DFT results

LDA predicts that BaSrSi3 (space group Amm2) (remark: doubtful: it includes the strain energy of another functional's geometry) has an energy of mixing ΔE_mix (reference states: Sr2Si3 and Ba2Si3, both in space group Cmcm) of 11.13 meV per atom.